## alpha-quartz silica [P3221], C on the O site complexed with Ge on the Si site, charge 0, spin 1, about C1 symmetry, nucleus: Si with 3 O at 1.60 to 1.62 Å and 1 C at 1.79 Å, 1.79 Å from the atom with the most spin
PBEsol on HSE06 geometries results
remark: the isotropic part lacks core polarization
isotropic hyperfine interaction with the ²⁹Si nucleus: 18.9 MHz
axial spin-dipolar term b of the ²⁹Si A-tensor (A∥ = a_iso + 2b): -1.69 MHz

## a-InGaZnO4 (low density, 5.24 g/cc), In atom (neighbours O at 2.02, 2.11, 2.14, 2.24 and 2.26 Å; nearest metal Zn at 3.11 Å; 3.12 Å from the defect) at an O vacancy holding two H (charge +1; as two H on metals; the missing O was bonded to 2 Ga and 2 Zn; nearest metals Ga at 1.8 Å, Zn at 2.1 Å, Ga at 2.7 Å, Zn at 3.0 Å and Zn at 3.6 Å)
LAK on r2SCAN geometries results
remark: a learned potential made the glass; the structure isn't a minimum in HSE06; this form is never the stable one in HSE06
spin-up minus spin-down s-electron count in the atomic PAW sphere: -0.002 electrons
p-electron spin moment of the atom within its PAW sphere: -0.002 electrons
local d spin magnetization in the PAW sphere: 0.000 electrons